{"formula": "Ti3Ni13", "sg": "#187", "xc": "GGA-PBEsol", "magnetic moment per atom [μ_B/atom]": 0.1}
{"formula": "Fe4Co3", "sg": "#139", "xc": "GGA-PBEsol", "magnetic moment per atom [μ_B/atom]": 2.2}
{"formula": "Cr2Pd3Ir3", "sg": "#69", "xc": "r²SCAN", "magnetic moment per atom [μ_B/atom]": 0.5}
{"formula": "VCrFe4Pt18", "sg": "I4/mmm", "case": "-0.8% biaxial strain in the (001) plane", "xc": "GGA-PBEsol", "remark": "not the ground state", "magnetic moment per atom [μ_B/atom]": 0.9}
{"formula": "BaZnMnO4", "sg": "#42", "xc": "HLE16", "magnetic moment per atom [μ_B/atom]": 0.0}
{"formula": "K2BaIrO4", "sg": "#119", "case": "+1% isotropic strain within the (001) plane", "xc": "AK13", "magnetic moment per atom [μ_B/atom]": 0.0}
{"formula": "Ti3Se4", "sg": "C2/m", "case": "at 4 GPa", "xc": "TM", "remark": "doubtful", "magnetic moment per atom [μ_B/atom]": 0.0}
{"formula": "Ag2Cr3TaS8", "sg": "#166", "case": "parallel spins", "xc": "MVS", "magnetic moment per atom [μ_B/atom]": 0.6}
{"formula": "FeF3", "sg": "#221", "case": "↑↓↑↓ spin order", "xc": "OFR2", "magnetic moment per atom [μ_B/atom]": 0.0}
{"formula": "TaMn2In", "sg": "P4/mmm", "case": "spins alternating (110) planes", "xc": "GGA-PBEsol", "magnetic moment per atom [μ_B/atom]": 0.0}
{"formula": "IrPt12Ga3", "sg": "#123", "xc": "r²SCAN", "remark": "doubtful: a missing or small moment may come from starting with too little spin, or none", "magnetic moment per atom [μ_B/atom]": 0.0}
{"formula": "VSn2PtSe8", "sg": "#156", "xc": "MS-PBEl", "magnetic moment per atom [μ_B/atom]": 0.1}
{"formula": "MnGeN2", "sg": "#194", "xc": "GGA-PBEsol", "magnetic moment per atom [μ_B/atom]": 0.6}
{"formula": "Fe5RuPd4", "sg": "Cmmm", "xc": "GGA-PBEsol", "magnetic moment per atom [μ_B/atom]": 1.4}
{"formula": "Ni", "case": "[111] axis strained uniaxially by -0.75%", "lab value": "unstrained Ni (Fm-3m): saturation moment per atom 0.6 μB (bulk value)", "xc": "DFT-LDA", "magnetic moment per atom [μ_B/atom]": 0.6}
{"formula": "LaFe2Si", "sg": "#194", "xc": "r²SCAN+SOC", "magnetic moment per atom [μ_B/atom]": 0.8}
{"formula": "Co2Pt7", "sg": "P-31m", "xc": "r²SCAN", "magnetic moment per atom [μ_B/atom]": 0.7}
{"formula": "V7Rh6", "sg": "#166", "xc": "r²SCAN", "remark": "doubtful", "magnetic moment per atom [μ_B/atom]": 0.1}
{"formula": "W2V2S5Te3", "sg": "#156", "xc": "r²SCAN+D3(BJ)", "magnetic moment per atom [μ_B/atom]": 0.2}
{"formula": "BaEuAg2Cu2Ge4", "sg": "#21", "case": "uniaxial [001] strain of +2%, laterally clamped", "xc": "HISS", "magnetic moment per atom [μ_B/atom]": 0.7}
{"formula": "Co4AlB", "sg": "#97", "case": "parallel spins", "xc": "SOGGA", "magnetic moment per atom [μ_B/atom]": 0.6}
{"formula": "Mo2NbTe6", "sg": "#12", "case": "in the Mo2VTe6 lattice", "xc": "HSE", "magnetic moment per atom [μ_B/atom]": 0.0}
{"formula": "Hf4ZrMn5", "sg": "#123", "case": "(110)-layered antiferromagnetic order", "xc": "r²SCAN", "magnetic moment per atom [μ_B/atom]": 0.0}
{"formula": "Sr2VGeO6", "sg": "Fm-3m", "case": "+1.5% shear strain between [001] and [110]", "xc": "r²SCAN", "magnetic moment per atom [μ_B/atom]": 0.1}